First-principles data

r2SCAN run on YPt2Si2 (P4/nmm), (112) surface, ending in PtSi over Y2Pt2Si2 finished: outer atoms move out from slab middle (Si) = -0.14 Å, outer atoms move out from slab middle (Pt) = -0.29 Å
HSE06 run on InGaZnO4 (IGZO) (P2/m), (F_O–Al_Zn) defect complex, ordered alloy structure (remark: shallow levels aren't counted) finished: only stable charge = 2 e
r²SCAN with HSE06 band edges run on BaPbF6 (R-3), Al on Pb's site (remark: further charges may be stable) finished: zero phonon line (electron capture at charge 0) = 2.26 eV, relaxation energy (electron capture at charge 0) = 2.03 eV, mean phonon energy (electron capture at charge 0) = 51 meV, lower bound on the Huang Rhys factor (electron capture at charge 0) = 39.9, classical barrier to nonradiative capture (electron capture at charge 0) = 0.01 eV
r2SCAN run on Co3Ni4 (001) surface (I4/mmm), Ni-terminated, with Co and Ni beneath finished: work function = 4.58 eV
r²SCAN with HSE06 band edges run on CaF2 (calcium fluoride) (Pnma), Cu_i, defect formation energy minimized over growth conditions (remark: further charges may be stable) finished: formation energy with Fermi level at valence band top (charge +2) = -4.43 eV, formation energy with Fermi level at valence band top (charge +1) = -0.90 eV, formation energy with Fermi level at valence band top (charge 0) = 6.88 eV, formation energy with Fermi level at valence band top (charge -1) = 13.13 eV
r2SCAN run on LaRh3 (10-11) surface (R-3m), La-terminated, with Rh beneath and, on the other side, Rh-terminated, with La beneath finished: mean surface energy = 1.67 J/m², mean tensile surface stress averaged over directions = 2.5 N/m
r²SCAN+U run on CaMnP2O7 (calcium manganese pyrophosphate) (P-1), (100)-oriented surface, O-terminated, with O beneath finished: outer atoms move out from slab middle (O) = -0.35 Å
r²SCAN+rVV10 run on Y4N3 (R-3m) finished: nearest neighbours (Y–N) = 2.34 Å
r²SCAN+U run on SmTiO3 (Pnma), (010) surface, ending in half a plane of SmO over O (remark: 4f levels left out) finished: empty surface states below conduction bottom = 0.59 eV, tensile surface stress averaged over directions = 2.1 N/m
r2SCAN run on orthorhombic strontium digermanide (100) surface, Sr-terminated, with Ge beneath finished: surface energy = 0.57 J/m2
r²SCAN with HSE06 band edges run on Ba4Nb2TeO12 (R3m), Sb_Te, defect formation energy minimized over growth conditions finished: formation energy with Fermi level in mid gap = 0.61 eV
r2SCAN run on ZnSe (zinc selenide), diffusion of interstitial Ga, 3+ charge state finished: migration barrier (in all three dimensions) = 1.90 eV
r2SCAN run on Y2Cr2C3 (100) surface (C2/m), Y-terminated, with Cr beneath finished: work function = 3.49 eV
r2SCAN run on La3Ga (Pm-3m), (110) surface, ending in half a plane of La over LaGa finished: surface energy = 0.78 J/m2
r²SCAN with HSE06 band edges run on wurtzite AlN (P63mc), O on N's site (remark: further charges may be stable) finished: transition level above valence band (+1/-1) = 5.28 eV, transition level below conduction band (+1/-1) = 0.32 eV
r²SCAN with HSE06 band edges run on LiBa2ReN4 (P21/m), Mn on Li's site (remark: further charges may be stable) finished: zero phonon line (electron capture at charge +2) = 2.34 eV, relaxation energy (electron capture at charge +2) = 0.66 eV, mean phonon energy (electron capture at charge +2) = 63 meV, lower bound on the Huang Rhys factor (electron capture at charge +2) = 10.5, classical barrier to nonradiative capture (electron capture at charge +2) = 1.06 eV, emission peak if radiative (electron capture at charge +2) = 1.68 eV
r2SCAN run on Ge3Si (P-4m2), Ge and Si on each other's sites, charge: 0 finished: energy to exchange two nearby atoms = -0.02 eV
r2SCAN run on AuGaO2 (R-3m), (11-20) surface, ending in AuGaO2 over AuGaO2, from the bulk band edges finished: electron affinity = 4.53 eV
r²SCAN with HSE06 band edges run on kyanite-type Al2GeO5 (P-1), interstitial Ge (remark: further charges may be stable) finished: emission width at 300 K (hole capture at charge +2) = 0.81 eV
r2SCAN run on zinc-blende GaAs (F-43m), Si on Ga's site next to a vacancy of As (remark: Si_Ga–v_As can rearrange into a lower defect) finished: transition level above valence band (+2/0) = 0.31 eV
PBE0 run on sinoite (disilicon dinitride oxide), (C_N–Al_Si) defect complex (remark: the host may rearrange around Al_Si–C_N(+2)) finished: transition level above valence band (+2/0) = 1.35 eV
r²SCAN+rVV10 run on ZrVS4 (C2/m) finished: energy of formation = -1.34 eV/atom
HSE06 run on KAl2Br7 (P21/c), (001) surface, ending in Al over Br, from the bulk band edges finished: electron affinity = 2.49 eV
HSE06 run on Cs2O2 (Immm), Cl on O's site finished: transition level above valence band (0/-1) = 1.38 eV, transition level below conduction band (0/-1) = 1.84 eV
r2SCAN run on EuPdCd (001) surface (Pnma), Eu-terminated, with Pd beneath finished: surface energy = 0.96 J/m2
r2SCAN run on ScMn2BC (100) surface (Cmcm), ScMn2BC-terminated, with ScMn2BC beneath finished: surface energy = 2.63 J/m2
r2SCAN run on hcp rhenium (10-10) surface (P6_3/mmc), Re-terminated, with Re beneath finished: work function = 4.70 eV; vs experiment: work function 5.1 eV ((10-10) face, textured ribbon)
r²SCAN with HSE06 band edges run on YSi3N5 (P212121), N on Si's site, site 4a at 0.03 0.66 0.84, in the growth that favours it most (remark: further charges may be stable) finished: formation energy with Fermi level in mid gap = 7.11 eV
r²SCAN with HSE06 band edges run on InPS4 (I-4), Zn_In finished: emission width at 300 K (electron capture at charge 0) = 0.49 eV
HSE06 run on BiSiTe3 (P-31m), N_Te finished: transition level above valence band (0/-1) = 0.02 eV, transition level below conduction band (0/-1) = 1.16 eV
r2SCAN run on Y2AuIn (001) surface (P4/mmm), Y-terminated, with Au beneath and, on the other side, In-terminated, with Y beneath finished: mean surface energy = 1.31 J/m², mean tensile surface stress averaged over directions = 0.6 N/m
r²SCAN+U run on InAlVF6 (11-20) surface (P312), F-terminated, with F beneath finished: outer atoms move out from slab middle (F) = -0.05 Å